Simulation summary

compound & symmetry & theory & density of states within about 0.2 eV of the Fermi energy [states/eV per atom] \\
\hline
Li2MgSnGe2 & R3m & optB88-vdW & 0.154 \\
Ni3Sn2Sb2 & No. 12 & r2SCAN & 0.398 \\